DFT results

1. tetragonal Ir₂ZnSe₄ (I4₁/amd, No. 141): PBEsol calculated largest Eg near the Fermi energy 0.507 eV, calculated ε(lowest unoccupied) − ε(highest occupied) 0.507 eV